Computed values

Ba₃Sr₂Pd (0 1 0) in Immm, orthorhombic, slab thickness = 9.3 Å
functional: PET-OMat-S (machine-learned potential)
surface formation energy: 0.26 J m⁻²

LaPdSb₂ (1 0 0) in P4/nmm, tetragonal, slab thickness = 9.0 Å
functional: PET-MAD-S 1.6 (machine-learned potential)
surface formation energy: 0.79 J m⁻²

SrMgAg₅ (1 0 0) in I4̄m2, tetragonal, slab thickness = 3.6 Å
functional: HISS
remark: doubtful: it includes the strain energy of another functional's geometry
surface formation energy: 0.85 J m⁻²

Mn₂Ge (0 0 1) in I4/mmm, tetragonal, slab thickness = 12.3 Å
functional: DFT-LDA
remark: doubtful: it includes the strain energy of another functional's geometry
surface formation energy: 1.12 J m⁻²

Ti₇Cr₆ (101̄1) in R3̄m, rhombohedral, slab thickness = 4.1 Å
functional: PET-OMat-S (machine-learned potential)
surface formation energy: 2.17 J m⁻²

MgAgCu₂ (1 0 0) in I4/mmm, tetragonal, slab thickness = 3.8 Å
functional: PET-MAD-S 1.6 (machine-learned potential)
surface formation energy: 1.18 J m⁻²

Fe₉PtPd₂ (0001) in P3̄m1, trigonal, slab thickness = 6.4 Å
functional: DFT (PBEsol)
surface formation energy: 2.23 J m⁻²

Cs₂SbOF₅ (1 0 0) in I4mm, tetragonal, slab thickness = 6.3 Å
functional: DFT (PBEsol)
surface formation energy: 0.10 J m⁻²